Calculated properties

CH$_3$Cl/ε-TaN(10$\bar{1}$1) (N-terminated surface) was studied in rev-vdW-DF2 (remark: this method missed its lab check), where its adsorption energy (negative if bound) equals -1.12 eV and its formation energy (against CH4(g), HCl(g) and H2(g)) equals -0.28 eV.
Ti(OMe)4 adsorbed on α-cristobalite SiO2(101) with 4.9 single silanols per nm² (0.61 intact molecules per nm²) was studied in r²SCAN+rVV10 (remark: this method missed its lab check; counts from the monomer, though the vapour can be largely dimers), where its adsorption energy (negative if bound) equals -1.22 eV.
Rh(CH$_2$CHCH$_2$)$_3$ adsorbed on NH-precovered Rh(111) with 3.8 NH per nm² (1.57 nm² of surface per periodic cell) was studied in optB88-vdW//rev-vdW-DF2 (remark: the same calculation in rev-vdW-DF2 missed its lab check on clean surfaces), where its adsorption energy (negative if bound) equals -1.10 eV.
Within HSE06-D3//r²SCAN+rVV10, aniline adsorbed on fluorinated monoclinic HfO2(001), with 7.6 bridging F per nm² (0.95 intact molecules per nm²) (remark: not checked against measurements; one of several forms of this termination; the surface is metastable, as it has a lower form) is found to have an adsorption energy (negative if bound) of -1.67 eV.
Within r²SCAN+rVV10, B(NMe2)3 adsorbed on hydroxylated α-Al2O3(0001), with 15.3 bridging OH per nm² (coverage 0.73 per nm², intact) (remark: not checked against measurements) is found to have an adsorption energy (negative if bound) of -0.76 eV.
Within rev-vdW-DF2//r²SCAN+rVV10, NH$_3$ on clean β-Si$_3$N$_4$(0001) (0.67 intact molecules per nm²) (remark: not checked against measurements; the surface is metastable, as it has a lower form) is found to have an adsorption energy (negative if bound) of -2.72 eV.
Within rev-vdW-DF2//r²SCAN+rVV10, TaCl$_5$/Si(100)-p(2×2), clean surface with buckled dimers (0.85 intact molecules per nm²) (remark: the same calculation in r2SCAN+rVV10 missed its lab check; partly dissociated, with a bond stretched by over 18%; at best metastable, as a reacted form is lower in r2SCAN+rVV10) is found to have an adsorption energy (negative if bound) of -2.02 eV.
MoF$_3$ on Si-terminated tetragonal MoSi$_2$(112) was studied in r²SCAN+rVV10//rev-vdW-DF2 (remark: the same calculation in rev-vdW-DF2 missed its lab check), where its adsorption energy (negative if bound) equals -3.49 eV and its formation energy (against Mo(s), HF(g) and H2(g)) equals -2.35 eV.